First-principles data

Compound  System  Functional  Remark  Bader charge of the Ti atom [e]  Total Bader charge of the ligands [e]  Outward displacement of the Ti atom [Å]  Length of the Ti atom's shortest bond to the surface [Å]  Number of the Ti atom's remaining bonds to the surface
clean (101) surface of anatase TiO2  top Ti atom (originally bonded to 5 O) carrying 2 acac (the surface has 2 H on its O atoms), periodic surface cell, 1.55 nm² in area  r2SCAN+rVV10  a state may be metastable  2.35  -1.18  1.59  1.78  3